Calculated properties

YAG (Y3Al5O12) (Ia-3d), Re on Al's site, on the 16a site with 6 O neighbours at a mean 1.92 Å by DFT (r2SCAN) -> minimum Re–O interatomic distance in charge state +1 2.03 Å, Re dopant offset from the lattice site at q = +1 0.00 Å, minimum Re–O interatomic distance in charge state 0 2.05 Å, Re dopant offset from the lattice site at q = 0 0.00 Å, minimum Re–O interatomic distance in charge state -1 2.09 Å, Re dopant offset from the lattice site at q = -1 0.25 Å
bixbyite dysprosium oxide, Re(Dy) center, 8a site, CN = 6 (O), d_avg = 2.28 Å by hybrid DFT (HSE06) -> minimum Re–O interatomic distance in charge state +1 2.06 Å, Re dopant offset from the lattice site at q = +1 0.00 Å, minimum Re–O interatomic distance in charge state 0 2.15 Å, Re dopant offset from the lattice site at q = 0 0.00 Å